First-principles data

Within ωB97M-V/SMD//B3LYP-D4, the aqueous cleavage of the Si-N bond of SiCl(OH)2-NHSiH3 (a cluster model of nitride with leftover Cl) by acid hydrolysis with H3O⁺ (3 further explicit waters, etchant at 1 mol/L, associative path) (remark: this method missed its lab check) is found to have an electronic energy of the reactant complex relative to the separated reactants of -36.5 kJ/mol, an electronic energy of the first transition state relative to the separated reactants (Si-O forms) of -21.2 kJ/mol, an electronic energy of the first intermediate relative to the separated reactants (adduct) of -53.3 kJ/mol, an electronic energy of the second transition state relative to the separated reactants (H transfer) of -35.2 kJ/mol, an electronic energy of the second intermediate relative to the separated reactants (adduct) of -71.3 kJ/mol and an electronic energy of the third transition state relative to the separated reactants (Si-N breaks) of -34.5 kJ/mol.
Within r²SCAN, an O atom (bonded to 1 In and 3 Zn; 3.96 Å from the defect) at interstitial H (charge -1; as a hydroxyl; nearest metals Ga at 2.5 Å, Zn at 2.5 Å, In at 2.7 Å, Zn at 3.0 Å and In at 3.1 Å) in amorphous InGaZnO4 of low density (5.24 g/cm³) (remark: not checked against measurements; a learned potential made the glass; it may ionize in a larger cell; metals trap two of the electrons, and in HSE06 such forms are almost never as stable as charge +1; includes a lasting rearrangement of the glass; without the cell's charged background, about 0.2 eV higher per unit of positive charge; with the core hole its sign may differ) is found to have an initial-state O 1s binding-energy shift (relative to its element's mean in the defect-free film) of -0.14 eV and an initial-state O 1s binding-energy shift (relative to the same atom without the defect) of -0.06 eV.
Within scalar-relativistic CCSD(T), an isolated pair of neutral Ag and Os atoms (lowest electronic state found, relative to the separate atoms) (remark: not checked against measurements; lacks spin-orbit coupling, which matters here) is found to have an interaction energy (1.1 Å apart) of 163.6 eV, an interaction energy (1.2 Å apart) of 104.3 eV, an interaction energy (1.3 Å apart) of 67.24 eV, an interaction energy (1.4 Å apart) of 43.40 eV, an interaction energy (1.5 Å apart) of 28.17 eV and an interaction energy (1.6 Å apart) of 18.40 eV.
Within HISS, a-In-Zn-O (In:Zn = 1:3) containing an O_i defect (at a site where it rests at charge 0 as a peroxide ion, with O bonded to Zn at 2.07 Å, In at 2.28 Å, In at 2.41 Å, and O bonded to Zn at 2.05 Å, Zn at 2.10 Å, In at 2.22 Å) (remark: a learned potential made the glass; not checked against measurements, and a related check on crystals missed; a single hole may be bound too weakly; one site in one model; includes a lasting rearrangement of the glass) is found to have a transition level below conduction band (0/-1) of 1.22 eV and a transition level above valence band (0/-1) of 1.64 eV.
Within PBE0-D3(BJ)//ωB97X-D3(BJ), the GeH3⁺ + NH2⁻ channel in the electron-impact ion-pair dissociation of gas-phase GeH3(NH2) (remark: not checked against measurements) is found to have a thermochemical threshold energy at 0 K of 10.90 eV.
Within r2SCAN+rVV10, La-doped wurtzite Al0.75Sc0.25N with La on 16.7% of cation sites ((0001) film at -1% biaxial strain, one quasi-random Al28Sc12La8N48 cell) (remark: not checked against measurements) is found to have a static permittivity perpendicular to c (at fixed strain) of 12.75 and a static permittivity along c (at fixed strain) of 15.67.
oxygen vacancy near the a-SiO2/a-InGaZnO4 interface (model 2) (1.3 Å into the amorphous InGaZnO4 from interface 2, total charge 0, reaction: the O vacancy + H2 → 2 H on its cations) was studied in r2SCAN+rVV10 (remark: one path at one site in one model; an end point may not be fully relaxed; more than one step, with one saddle converged; not checked against measurements), where its reverse barrier equals 1.37 eV.
The band of the Ge-H stretch of GeH bonded to three Ge (one mode per cell) at the reacting site before the step PH3(g) → PH2* + H* (at two bonded surface atoms (bare Ge and bare Ge)) on otherwise H-terminated Ge(110) (1.4 nm² cell) was studied in r2SCAN+rVV10, where its mean length of the stretching bonds equals 1.550 Å and its Cartesian force constant between the bond's two atoms (along the bond) equals 14.3 eV/Å².
The reaction MoF6 → MoF5* + F* at a full inhibitor layer of bis(dimethylamino)dimethylsilane (bound by SiMe2(NMe2)2 → SiC4H12N* + C2H6N*; 1.1 per nm²), less one molecule per cell, on clean TiN (100) facet (1.78 nm² cell, gas at 10 Pa) was studied in transition-state theory on rev-vdW-DF2//r2SCAN+rVV10 (remark: not checked against measurements; a higher saddle may lie on the way; the rate leaves out the wait in a deeper state, so may be far too fast; with estimated vibrations), where its Arrhenius activation energy of the reaction from the adsorbed state (400 °C) equals 0.60 eV, its log10 of the rate constant of the reaction from the adsorbed state in s⁻¹ (400 °C) equals 8.7, its log10 of the reverse rate constant in s⁻¹ (400 °C) equals -4.0 and its log10 of the reaction probability per collision (400 °C) equals 0.0.
Within RPBE//rev-vdW-DF2, the reaction Al(C2H5)Cl2* → AlCl2* + C2H5* on Al-terminated γ-TiAl(110) (remark: only an estimate, as no saddle converged) is found to have an activation barrier from the adsorbed reactant of 0.46 eV and an energy of the transition state relative to the gas-phase reactant of -0.50 eV.
the vapor-phase conversion of Pt(PF3)3 into PtH2(PF3)3 via H2 oxidative addition was studied in PBE0-D3(BJ)//ωB97X-D3(BJ) (remark: the same calculation in ωB97M-V missed its lab check on activation energies; part of the path wasn't followed, so the barrier may be higher), where its transition-state enthalpy at 298 K (relative to the separated reactants, singlet path, step 2 of 2) equals 17.1 kJ/mol.
Within CCSD(T)//PBE0-D3(BJ), the gas-phase reaction ZnMe(StBu) → ZnMe(SH) + Me2C=CH2 (remark: not checked against measurements) is found to have an activation enthalpy at 298 K (one step) of 243.4 kJ/mol.
Within a mean-field microkinetic model on rev-vdW-DF2 (worse than guessing on published processes), thermal ALD of Rh on Rh(211) using Rh(CH2CHCH2)3 and O3 (doses: 10 Pa for 2 s then 100 Pa for 10 s, with 5 s purges) (remark: this model missed its lab check; every site acts as a step edge in the model; the precursor already loosens a ligand as it lands; the model has no sink for the precursor's carbon, so any that stays limits growth; saturation is unsure, as dense layers rebuild the surface; the precursor may go on decomposing, so the real window may end far lower; the film may be impure; near this end, the cycles swing, perhaps falsely, and their mean is taken) is found to have a lowest temperature of the ALD window (scanned from 50 to 400 °C) of 225 °C.
Within LAK ΔSCF on r2SCAN geometries, a Ga atom (neighbours O at 1.85, 1.88 and 1.89 Å; H at 1.58 Å; nearest metal Zn at 2.91 Å; 1.58 Å from the defect) at interstitial H (charge -1; as H on metal; nearest metals Ga at 1.6 Å, Ga at 2.5 Å, Zn at 2.8 Å, Zn at 2.9 Å and Zn at 3.4 Å) in a-In–Ga–Zn–O with cation ratio In:Ga:Zn = 1:3:2 (remark: not checked against measurements; a learned potential made the glass; usually not the lowest form at this charge; includes a lasting rearrangement of the glass; without the cell's charged background, about 0.2 eV higher per unit of positive charge) is found to have a core-level Ga 2p binding-energy shift (relative to its element's mean in the defect-free film) of -0.50 eV.
Within r2SCAN with HSE06 band edges, interstitial F (F_i) in Al3YN4 (Cm) (an ordered alloy, in the growth that favours it most, with chemical potentials relative to the elements of -5.03 eV for F) (remark: a lower state may be missing; the guest may have taken a host atom's site; the host itself is unstable; the chemical potentials are unsure; not checked against measurements) is found to have a formation energy with Fermi level at valence band top (charge +2) of -0.15 eV and a formation energy with Fermi level at valence band top (charge +1) of 0.86 eV.
SF6 adsorbed on α-quartz SiO2(0001) with 9.7 geminal silanols per nm² (coverage 0.70 per nm², intact) was studied in r2SCAN+rVV10, where its shortest nonbonded distance from adsorbate F to surface Si equals 3.19 Å and its largest change in S-F bond length on adsorption equals 0.011 Å.
Within RPBE, Al3Ni5 (Cmmm) (with the a axis shorter than b) (remark: not checked against measurements) is found to have a squared Drude plasma energy (along a) of 17.8 eV², a squared Drude plasma energy (along b) of 11.1 eV² and a squared Drude plasma energy (along c) of 16.5 eV².
A Li substitutional on Sn (Li_Sn) in rutile SnO2 (P42/mnm) was studied in DD-RSH-CAM, where its distance from the Li atom to its nearest neighbour, O (charge -1) equals 2.11 Å, its displacement of the Li atom from the lattice site (charge -1) equals 0.01 Å, its distance from the Li atom to its nearest neighbour, O (charge -2) equals 2.04 Å, its displacement of the Li atom from the lattice site (charge -2) equals 0.15 Å, its distance from the Li atom to its nearest neighbour, O (charge -3) equals 2.14 Å and its displacement of the Li atom from the lattice site (charge -3) equals 0.01 Å.
Within PBE0-D3(BJ)//ωB97X-D3(BJ), the gas-phase dissociative electron attachment e⁻ + PO2Br → PO2 + Br⁻ (remark: not checked against measurements) is found to have a thermochemical threshold energy at 0 K of -0.40 eV.
Within HSE06 on r2SCAN geometries, a Zn atom (bonded to 4 O at 1.91 to 2.13 Å) in a-In–Ga–Zn–O with cation ratio In:Ga:Zn = 2:2:1 (defect-free, quenched sample 5) (remark: such values missed their lab check; a learned potential made the glass) is found to have a quadrupole coupling C_Q of ⁶⁷Zn of -21.1 MHz.
Within HSE06-D3(BJ)//r2SCAN+rVV10, the reaction BuPO3H2 → O2P(OH)Bu* + H* (by O-H scission; BuPO3H2 = butylphosphonic acid) on Cu2O(100) surface bearing 5.6 bridging OH groups per nm², representing the native oxide of copper (1.43 nm² cell) (remark: not checked against measurements) is found to have a reaction energy (from the separated reactants to the adsorbed products) of -1.50 eV.
Within HSE06 ΔSCF, an O atom (bonded to 2 Si at 1.77 to 1.79 Å and 1 Al at 1.91 Å; 4.6 Å from the defect's centre; 0.4 Å into the amorphous Al2O3 from the interface) at an O vacancy (charge +2; 0.6 Å into the amorphous Al2O3 from the interface) in a stack of amorphous Al2O3 film on amorphous SiO2 (remark: atoms' shifts narrowly missed their lab check; one small model of the interface) is found to have a core-level O 1s binding-energy shift (relative to the same atom without the defect) of 3.10 eV.
a free-standing (100) film of 6 cation layers cut from monoclinic (P21/c) ZrO2 (with 1 H2O taken up on each face per 28 Å² cell) was studied in r2SCAN+rVV10 (remark: not checked against measurements; sensitive to the arrangement of H; the k-mesh can miss a band edge), where its ionisation energy (mean of both faces) equals 6.94 eV, its electron affinity (mean of both faces) equals 2.67 eV and its calculated band gap (counting any surface states) equals 4.27 eV.
A vacancy of O next to a vacancy of O in monoclinic HfO2 (P21/c) (in its lowest form at each charge) was studied in DD-r2SCAN (remark: the pair may not be bound; the supercell may bias an open shell's anisotropy; not checked against measurements), where its lowest principal value of the elastic dipole (positive if it expands the crystal) (charge +3, Fermi level at the valence band top) equals -8.5 eV, its middle principal value of the elastic dipole (positive if it expands the crystal) (charge +3, Fermi level at the valence band top) equals 3.3 eV and its highest principal value of the elastic dipole (positive if it expands the crystal) (charge +3, Fermi level at the valence band top) equals 5.9 eV.